DFT results

| Formula | System | Functional | Remark | Bader atomic charge Q of the attacked arsenic centre [e] | Partial charge (Bader) on the leaving As [e] |
|---|---|---|---|---|---|
| As2Se3 with an amorphous structure | reaction As-As + H2O → As-OH + H-As of one molecule with one As-As bond, at one 2.57 Å bond picked as typical, with the attacked As bonded to 2 Se and 1 As, and the leaving As to 2 Se and 1 As at angles of 96° and 97° to the bond, before the molecule comes | r²SCAN+rVV10 | a learned potential made the glass | 0.36 | 0.33 |